## a 4-atom Mg cluster on Si(111), with one H on each top Si atom, lowest flat-lying form
r²SCAN+rVV10 results
shortest Mg-Mg internuclear distance in the cluster: 3.09 Å
shortest adsorbate–H(surface) distance: 2.51 Å
net Bader charge of the cluster: 0.62 e
total Hirshfeld spin moment of the cluster: 0.0 μ_B
adhesion energy of the cluster to the support, without cluster relaxation energy (positive = attractive): 0.81 eV

## Mg_6 on clean distorted-cubic TaN(100), lowest heaped or upright form
DFT-PBEsol results
remark: the heaped form may be barely stable, or a saddle; a soft, vacancy-free slab, unlike the real crystal
shortest Mg-Mg internuclear distance in the cluster: 3.01 Å
shortest adsorbate–N(surface) distance: 2.15 Å
total Hirshfeld spin moment of the cluster: 0.0 μ_B
adhesion energy of the cluster to the support, without cluster relaxation energy (positive = attractive): 7.28 eV

## Mg_5 cluster on 1L-WSe2, lowest heaped or upright form
r²SCAN+rVV10 results
shortest Mg-Mg internuclear distance in the cluster: 3.02 Å
shortest adsorbate–Se(surface) distance: 2.91 Å
net Bader charge of the cluster: 1.71 e
total Hirshfeld spin moment of the cluster: 0.0 μ_B
adhesion energy of the cluster to the support, without cluster relaxation energy (positive = attractive): 1.30 eV